## TiBiO3 (space group Pm-3m, No. 221)
LDA results
remark: doubtful: it includes the strain energy of another functional's geometry
formation enthalpy: -2.45 eV atom⁻¹

## HfAu4 (space group I4/mmm)
SevenNet-l3i5 (machine-learned potential) results
formation enthalpy: -0.32 eV atom⁻¹

## Pb5TaSb3O15 (space group P3m1, No. 156)
MACE-MPA-0 (machine-learned potential) results
formation enthalpy: -1.65 eV atom⁻¹

## YSc2Pb4 (space group Immm, No. 71)
PBEsol results
formation enthalpy: -0.29 eV atom⁻¹

## MgAg2SnS4 (space group P-42m, No. 111)
LDA results
remark: doubtful: it includes the strain energy of another functional's geometry
formation enthalpy: -0.58 eV atom⁻¹

## ordered Co3Al2.5Ga1.5 (space group Pm, No. 6), Pm ordered phase, 42% dissimilar pairs
PET-OMat-S (machine-learned potential) results
formation enthalpy: -0.41 eV atom⁻¹

## MgMnSi (space group P4/nmm, No. 129)
r²SCAN results
remark: doubtful
formation enthalpy: -0.24 eV atom⁻¹

## ordered In0.5Al0.5Te (space group I4/mcm, No. 140), initial space group C2/c
PET-MAD-S 1.6 (machine-learned potential) results
formation enthalpy: -0.48 eV atom⁻¹

## MoPtTe4 (space group P-6m2, No. 187)
LAK results
remark: doubtful: it includes the strain energy of another functional's geometry
formation enthalpy: -0.10 eV atom⁻¹

## Nb3SeS (space group Cmcm, No. 63)
r2SCAN+D3(BJ) results
formation enthalpy: -0.82 eV atom⁻¹

## SnGeS2 (space group R-3m)
mBEEF results
formation enthalpy: -0.19 eV atom⁻¹

## Hf2Zr2RuRh3 (space group P1)
HSE06 results
remark: doubtful: it includes the strain energy of another functional's geometry
formation enthalpy: -0.98 eV atom⁻¹

## BaAl2TiO6 (space group I-42m, No. 121)
r²SCAN results
formation enthalpy: -3.01 eV atom⁻¹

## ordered Rb1.5K0.5CaPb (space group Pm, No. 6)
PET-OMAD-S (machine-learned potential) results
formation enthalpy: -0.08 eV atom⁻¹

## Bi8SeS5Te6 (space group Pm)
r2SCAN+D4 results
remark: doubtful: it includes the strain energy of another functional's geometry
formation enthalpy: -0.38 eV atom⁻¹

## RuIr6Ag3 (space group P3m1, No. 156)
PBEsol results
formation enthalpy: 0.15 eV atom⁻¹